Computed values

B3LYP-D4/C-PCM gives the second transition state (TS2) in the mechanism by which HF cleaves the Si–O bond of Si(OH)F$_2$-OSiH$_3$ (a cluster representing SiO$_2$) in water (6 further explicit waters, etchant at 1 mol/L, associative path; at this point: H transfer) a d(Si–O) for the bond to the leaving group of 1.845 Å and a modulus of the imaginary frequency ω$_i$ of 218 cm⁻¹.
PBEsol ΔSCF on r2SCAN+rVV10 geometries gives a Cl atom (in Cl3H5HfN3Ti; bonded to Ti; one of 2 alike) of the adsorbed product of the step Hf-N-H* + TiCl4 → Hf-N-TiCl3* + HCl (earlier: HfCl4 binds at N-H and loses Cl as HCl, then NH3 replaces the grafted group's Cl with NH2, releasing HCl (three times)) on (0001) surface of β-Si$_3$N$_4$ with NH$_2$ and NH coverages of 6.0 and 6.0 nm⁻² (coverage 0.67 per nm²) (remark: not checked against measurements; the product may have lower forms) an E$_B$(Cl 2p3/2) − E$_B$(Cl 2p3/2, Cl bonded to Ti in TiCl$_4$ gas) of -4.23 eV.
G0W0@ωB97X-D3(BJ)//ωB97X-D3(BJ) predicts that gaseous Cr(acac) (name: (acetylacetonato)chromium) (remark: not checked against measurements) has an IE of occupied level 1, numbered from the top with degenerate levels merged of 6.2 eV, an IE of occupied level 2, numbered from the top with degenerate levels merged of 7.0 eV, an IE of occupied level 3, numbered from the top with degenerate levels merged of 7.4 eV, an IE of occupied level 4, numbered from the top with degenerate levels merged of 8.5 eV, an IE of occupied level 5, numbered from the top with degenerate levels merged of 8.6 eV and an IE of occupied level 6, numbered from the top with degenerate levels merged of 9.9 eV.
HSE06-D3(BJ)//r2SCAN+rVV10 gives the reaction SiH4(g) + H* → SiH3* + H2(g) (exchange with a surface group; the molecule's Si atom gives one of its own H atoms to the leaving group, and takes the surface's) at a surface Si atom on 4H-SiC(0001):H (0.98 nm² cell) (remark: not checked against measurements) an energy barrier measured from the adsorbed state of 2.41 eV, an E$_{TS}$ relative to separated reactants of 2.20 eV and a maximum uphill energy along the full pathway through desorption, from any state to any later one of 2.41 eV.
r²SCAN predicts that an In atom (bonded to 6 O; 3.90 Å from the defect) at an O vacancy (charge 0; the missing O was bonded to 4 In; nearest metals In at 1.4 Å, In at 2.1 Å, In at 2.2 Å, In at 2.5 Å and In at 3.8 Å) in amorphous mixed oxide of indium, gallium and zinc in the atomic proportions 10:1:1 (remark: not checked against measurements; a learned potential made the glass; it may ionize in a larger cell; with the core hole its sign may differ) has a ΔE$_B$(In 1s, initial state) with respect to the pristine-film In average of -0.01 eV and a ΔE$_B$(In 1s, initial state) with respect to the same site in the defect-free cell of 0.07 eV.
r²SCAN gives As on N's site at the threading screw (c-type) dislocation in AlN [P63mc] (Burgers vector [0001], line along [0001], lowest core structure found, one defect per 10.0 Å of line) (remark: this method missed its lab check in Si; the core shifts or is rebuilt, so it depends on the defects' spacing) a binding energy to the dislocation (positive = attractive) at a Fermi level 1.18 eV above the VBM of 6.28 eV and a binding energy to the dislocation (positive = attractive) at a Fermi level 3.33 eV above the VBM of 5.24 eV.
harmonic transition-state theory on RPBE//rev-vdW-DF2 predicts that the reaction ScCp2* → Sc(Cp)* + (Cp)* on Sc/Si-terminated ScSi(010) (axes c < a < b) (remark: DFT didn't follow the whole path) has a log10 of the forward rate constant in s⁻¹ at 200 °C of 2.9, a log10 of the forward rate constant in s⁻¹ at 300 °C of 4.9, a log10 of the forward rate constant in s⁻¹ at 400 °C of 6.2 and a log10 k$_b$ (s⁻¹ per site, unit coverages) at 300 °C of 9.2.
r²SCAN gives a Zn atom (bonded to 4 O at 1.92 to 2.13 Å) in amorphous In-Ga-Zn oxide (In:Ga:Zn = 2:1:2) (defect-free, quenched sample 7) (remark: such values missed their lab check; a learned potential made the glass) a ⁶⁷Zn quadrupolar coupling constant C_Q of 26.8 MHz and an electric field gradient asymmetry parameter of 0.42.
r2SCAN on r2SCAN+rVV10 geometries gives one CH4 molecule in TiSi$_2$O$_6$ (amorphous) (at one cell's bottleneck, in a ring of 1 Ti, 7 Si and 8 O atoms, centred 1.74 Å from the nearest atom of the undisturbed glass, closest contact H to O 2.19 Å) (remark: not checked against measurements; a learned potential made the glass) a permeation activation energy E$_P$ (maximum along the most favorable pathway through the glass, measured from the free gas) of 1.82 eV and an overall diffusion barrier along the optimal minimum-energy path (MEP) through the glass, referenced to the lowest-energy site of 1.94 eV.
PBEsol at r2SCAN's lattice predicts that aluminum on the zinc site in ZnO (charge +1, C3v symmetry, local vibrational mode: the 3rd highest of 5, mostly of atoms other than the defect's Al) (remark: its lab check passed, but had no case like this) has a harmonic frequency ω of 630 cm⁻¹.
B3LYP-D4/C-PCM predicts that the first transition state in the aqueous cleavage of the Si-Ge bond of Si(GeH3)(SiH3)(OH)-GeH3 (a cluster model of SiGe) by OH⁻ (3 further explicit waters, etchant at 1 mol/L, associative path; at this point: Si-O forms) has a d(Si–Ge) for the bond to the leaving group of 2.392 Å, a modulus of the imaginary frequency ω$_i$ of 121 cm⁻¹, a length of the partially formed Si-O bond of 2.413 Å and a ∠(forming bond, bond to LG) of 82 deg.
r2SCAN+rVV10 predicts that one V atom on free-standing monolayer 1H-WSe2 with two neighbouring Se vacancies in the upper face (where it lands from below) (remark: this method missed its lab check) has an out-of-plane position relative to the sheet centre plane of -3.08 Å.
rev-vdW-DF2 on r2SCAN+rVV10 geometries predicts that one Ne atom in amorphous Y2Si2O7 (at one cell's lowest site, centred 2.57 Å from the nearest atom of the undisturbed glass, closest contact Ne to O 2.63 Å) (remark: not checked against measurements; a learned potential made the glass) has a solution energy (relative to the free gas, negative if bound) of 0.06 eV.
r2SCAN+rVV10 gives the band of the umbrella of CH3 bonded to Ir (one mode per cell) at the reacting site after the step Pt(MeCp)Me3 → Pt(MeCp)Me2* + Me* on clean Ir(111) (1.0 nm² cell) (remark: such values missed their lab check in r2SCAN+rVV10; other bonds also changed, which the equation doesn't show; the product may have lower forms) a harmonic frequency ω of 1192 cm⁻¹ and a harmonic frequency of the deuterated isotopologue (D replacing H) of 909 cm⁻¹.
r2SCAN+rVV10 predicts that the reaction O-AlMeCl* + OH → O-AlCl(OH)* + Me (ligand's substitution by a radical; following O-H* + AlMe2Cl → O-AlMeCl* + CH4; the grafted Al is bonded to one O and one OH of the surface) on α-cristobalite SiO2(101) with 4.9 single silanols per nm² (1.63 nm² cell) (remark: not checked against measurements) has an E(separated products) − E(separated reactants) of -2.00 eV, a reaction energy at the most stable site found, from separated reactants to separated products of -2.21 eV, an E$_{rxn}$ with the gaseous product still adsorbed, relative to the separated reactants of -2.14 eV and a desorption energy E$_{des}$ (gaseous product) of 0.13 eV.
PBEsol with a finer k-mesh on r2SCAN+rVV10 geometries predicts that a shorted capacitor of polar (Pca21) Hf0.5Zr0.5O2 (111) between Ir(111) electrodes (6 cation planes thick, ordered alloy, fcc Ir strained to fit the film, abrupt single-domain model, polarization counted from cubic fluorite, with 1/2 H added for each outermost cation at its top interface, polarized toward the top interface) (remark: the same calculation in HSE06 missed its lab check) has a Schottky barrier for electrons Φ$_{Bn}$ (P away from the contact) of 1.81 eV, an electron Schottky barrier height with polarization pointing toward the interface of 1.72 eV, a p-type SBH (polarization away from the interface) of 2.22 eV and a Φ$_p$ (P pointing toward the interface) of 2.32 eV.
r2SCAN on HSE06 geometries predicts that a complex of aluminum on the hafnium site and aluminum on the hafnium site in HfO$_2$ [Pca2$_1$] (charge -1, spin 1/2, about C1 symmetry, nucleus: O with 1 Al at 1.86 Å and 1 Hf at 2.20 Å, with the most spin) (remark: this charge is never the stable one; the electron may be partly the host's own) has an eQV_zz/h at the ¹⁷O nucleus of -11.0 MHz and a spin-up minus spin-down electron count in the atom's Voronoi cell of 0.681 electrons.
rev-vdW-DF2//r2SCAN+rVV10 predicts that SiH$_2$I$_2$ on Si(110) terminated by one H atom per surface Si atom (coverage 0.80 per nm², intact) (remark: not checked against measurements) has an energy of adsorption, negative when adsorption is favorable of -0.37 eV.
r²SCAN predicts that a Ga atom (bonded to 5 O; 3.31 Å from the defect) at an O vacancy holding two H (charge 0; as two H on metals; the missing O was bonded to 1 Ga and 3 Zn; nearest metals Zn at 1.7 Å, Zn at 2.0 Å, Ga at 2.3 Å, Zn at 2.9 Å and Ga at 3.2 Å) in amorphous mixed oxide of indium, gallium and zinc in the atomic proportions 1:3:2 (remark: not checked against measurements; a learned potential made the glass; with the core hole its sign may differ) has a ΔE$_B$(Ga 1s, initial state) with respect to the pristine-film Ga average of 0.01 eV and a ΔE$_B$(Ga 1s, initial state) with respect to the same site in the defect-free cell of 0.14 eV.
rev-vdW-DF2 gives the surface reaction SiH$_3$N(CH$_3$)$_2$_ad → SiH$_2$N(CH$_3$)$_2$_ad + H_ad on Si-terminated Mo$_3$Si(110) in the presence of 14.8 coadsorbed F per nm² (1.35 nm² cell) (remark: this method missed its lab check on clean surfaces' barriers; the surface itself rearranges; counts from the reactant's rearranged layer; the top may be too high, as its layer is in a higher form than the reactant's; may include a further rebuilding of the surface; any barrier to entering the layer is left out; the saddle is mainly another motion than the bond's breaking) an energy of the activated complex relative to the reactant in the gas phase of 0.21 eV.
rev-vdW-DF2 gives the band of the bend of OH bonded to Ga and Ti (the higher in wavenumber of 2 such; one mode per cell) at the reacting site after the step O-H* + TiCl4 → O-TiCl3* + HCl on a-InGaZnO$_4$ surface at a coverage of 6.9 OH/nm² (1.2 nm² cell) (remark: such values missed their lab check in r2SCAN+rVV10; one small patch, and a learned potential made the glass; the product may have lower forms) a harmonic frequency ω of 868 cm⁻¹.
r2SCAN+rVV10//rev-vdW-DF2 predicts that the decomposition of SiH$_3$Cl* to SiH$_2$Cl* + H* over Ni/Si-terminated NiSi(111) in the presence of preadsorbed atomic chlorine (6.9 atoms/nm²) (1.16 nm² cell) (remark: not checked against measurements; the layer rearranges into a higher form than its reference, and a lower one may exist) has a reaction energy for separately adsorbed reactants and products of -0.29 eV.
r2SCAN+rVV10//rev-vdW-DF2 predicts that Mo(CH2CHCH2)Cp(CO)2 adsorbed on Mo(321) precovered with 1.8 (Cp) per nm² (1.67 nm² cell) (remark: the same calculation in rev-vdW-DF2 missed its lab check on clean surfaces; an adsorbate's ring lies on the surface, and has nearly left its metal; it may split as it lands; an adsorbed state may be short-lived) has a shift in adsorption energy vs. the clean surface (positive if weaker) of 0.49 eV.
LDA predicts that SrHfO$_3$ perovskite with 1 Zn on Hf sites and 1 oxygen vacancy per 8 f.u. (lowest arrangement found, stress-free, space group P1, pseudocubic axes a ≤ b ≤ c) (remark: not checked against measurements) has a lattice parameter a of 4.021 Å, a lattice constant b of 4.024 Å, a c-axis lattice constant of 4.030 Å, a V$_f$.u. of 65.22 Å³, a mean metal–anion–metal bridging angle between octahedra of 156.2 deg and a largest absolute difference between a cell angle and 90° of 0.3 deg.
rev-vdW-DF2 predicts that the reaction Co(Me-amd)2* → Co(CH3NC(CH3)NCH2)(Me-amd)* + H* on Co/Si-terminated CoSi(100) precovered with 2.6 Me-amd per nm² (1.56 nm² cell, Me-amd: N,N'-dimethylacetamidinate) (remark: the surface itself rearranges; the layer rearranges into a higher form than its reference, and a lower one may exist) has a breaking C-H bond distance at the TS of 1.59 Å, a magnitude of the TS imaginary frequency with the slab atoms held fixed of 810 cm⁻¹, a Q$_{ads}$^TS (Bader, net) of -1.36 e and a zero-point energy contribution to the forward activation barrier of -0.25 eV.
PBEsol predicts that Ca-doped wurtzite ZnO with Ca on 25% of cation sites ((0001) film at +2% biaxial strain, one quasi-random Zn36Ca12O48 cell) (remark: not checked against measurements) has a lattice parameter a of 3.432 Å and a c-axis lattice parameter of 5.085 Å.
r2SCAN ΔSCF predicts that an O atom (neighbours In at 2.16 Å (which has 6 O), In at 2.17 Å (6 O), In at 2.19 Å (5 O), In at 2.20 Å (5 O); 2.98 Å from the defect) at an O vacancy (charge +2; the missing O was bonded to 2 In and 2 Zn; nearest metals In at 2.3 Å, In at 2.6 Å, Zn at 2.7 Å, Zn at 3.0 Å and Zn at 3.1 Å) in amorphous mixed oxide of indium, gallium and zinc in the atomic proportions 2:1:3 (remark: not checked against measurements; a learned potential made the glass; without the cell's charged background, about 0.2 eV higher per unit of positive charge) has an O 1s core-level binding energy shift relative to the O average in the defect-free film of 0.47 eV.
PBEsol on rescaled r2SCAN geometries predicts that a self-supporting film (orientation (100), thickness 1.91 nm) of OsSi [Pm$\bar{3}$m] (13 atomic layers, both faces Si-terminated, 300 K, current along [011]) (remark: not checked against measurements; functionals differ widely on its moments) has a ballistic conductance per width G/W at -0.2 eV relative to the Fermi level of 15.9 G₀/nm, a ballistic conductance per width G/W at -0.1 eV relative to the Fermi level of 16.0 G₀/nm, a ballistic conductance per width G/W at +0.1 eV relative to the Fermi level of 12.7 G₀/nm and a ballistic conductance per width G/W at +0.2 eV relative to the Fermi level of 11.2 G₀/nm.
RPBE on r2SCAN geometries predicts that Nb at an Ni site in a-Ni$_{55}$W$_{45}$ (mean over sites) (remark: not checked against measurements; a learned potential made the glass) has an E$_{sub}$ (vs. bulk Nb and bulk Ni) of 0.44 eV.
r²SCAN gives a complex of zirconium on the gallium site and an oxygen vacancy in beta-Ga$_2$O$_3$ (on the Ga site with 6 O neighbours at a mean 2.00 Å and the O site with 3 Ga neighbours at a mean 1.87 Å, net spin 0 μB at charge +1 and 1 μB at charge 0) (remark: the pair isn't bound at some charges; one charge would lose its carrier to a band) an offset ΔQ of the potential energy curve minima for charge states +1 and 0 of 4.16 amu^½ Å and a maximum displacement of any atom between the q = +1 and q = 0 geometries of 0.33 Å.
HSE06 gives a complex of aluminum on the zirconium site and hydrogen at an interstitial site in m-ZrO$_2$ (charge +1, spin 1/2, about C1 symmetry, nucleus: O with 4 Zr at 2.15 to 2.33 Å, 2.54 Å from the atom with the most spin) (remark: a lower, rearranged state exists) a principal component of A(¹⁷O) with the smallest absolute value of -1.62 MHz, an intermediate-magnitude principal value of the ¹⁷O hyperfine tensor of -1.66 MHz, a principal component of A(¹⁷O) with the largest absolute value of -14.0 MHz and a core contribution to the ¹⁷O Fermi contact term of 3.14 MHz.
HSE06 predicts that nickel on the titanium site in rutile (TiO$_2$) (net spin 2 μB at charge +2 and 1 μB at charge +1) (remark: the same atoms are lower as another defect; the spin is unsure; one charge is never the lowest (negative U); depends on the cell's size) has an offset ΔQ of the potential energy curve minima for charge states +2 and +1 of 3.35 amu^½ Å and a maximum displacement of any atom between the q = +2 and q = +1 geometries of 0.21 Å.